DFT results

formula  space group  case  theory  remark  result
2H-WSe2  P63/mmc  vacancy of W next to a vacancy of W, 2H polytype, at the measured lattice, charge 0, atom: Se with 2 W at 2.47 to 2.54 Å, 2.5 Å from the defect  r2SCAN ΔSCF  such values missed their lab check, which had only other elements  Se 3d XPS chemical shift relative to the defect-free host -1.05 eV; Se 3d BE shift due to initial-state effects, relative to the perfect lattice -0.78 eV; core-hole screening component of the selenium 3d XPS chemical shift vs. the defect-free crystal -0.27 eV
amorphous HfO2 on monolayer WSe2  -  Se atom (bonded to 3 W at 2.49 to 2.54 Å; 3.1 Å from the defect's centre; 1.7 Å into the monolayer WSe2 from the interface) at a Se vacancy (charge 0; 1.6 Å into the monolayer WSe2 from the interface) in a stack  HSE06 ΔSCF on HSE06+D3(BJ) geometries  atoms' shifts narrowly missed their lab check; one small model of the interface  core-level Se 3d binding-energy shift (relative to the mean line inside the monolayer WSe2 without the defect) -0.03 eV
diamond cubic silicon  -  substitutional indium atom next to a substitutional selenium atom (In_Si–Se_Si), charge +1, atom: Se with 3 Si at 2.45 Å and 1 In at 2.77 Å, part of the defect  r2SCAN ΔSCF  such values missed their lab check, which had only other elements; one k-point can split like atoms by about 0.3 eV; less sure, as charge may have moved towards the hole  Se 3d BE shift referenced to the selenium-on-silicon defect with charge 0 0.75 eV; final-state relaxation contribution to the Se 3d BE shift (reference: Se on the Si sublattice at charge 0) 0.21 eV